Simulation summary

formula & space group & functional & result \\
\hline
YAgAuSi2 & I-4m2 & r2SCAN & average QTAIM atomic volume of Y 15.9 Å³; average QTAIM atomic volume of Ag 18.1 Å³; average QTAIM atomic volume of Au 22.6 Å³; average QTAIM atomic volume of Si 17.4 Å³ \\
BiTa$_{7}$O$_{19}$ & #188 & r2SCAN & average QTAIM atomic volume of Bi 18.1 Å³; average QTAIM atomic volume of Ta 8.9 Å³; average QTAIM atomic volume of O 13.1 Å³ \\
Cs3EuP2S8 & #4 & r2SCAN+rVV10 & average QTAIM atomic volume of Cs 37.0 Å³; average QTAIM atomic volume of Eu 18.3 Å³; average QTAIM atomic volume of P 9.8 Å³; average QTAIM atomic volume of S 31.4 Å³ \\
SrVF5 & P21/c & r2SCAN+U & average QTAIM atomic volume of Sr 16.4 Å³; average QTAIM atomic volume of V 7.8 Å³; average QTAIM atomic volume of F 13.9 Å³ \\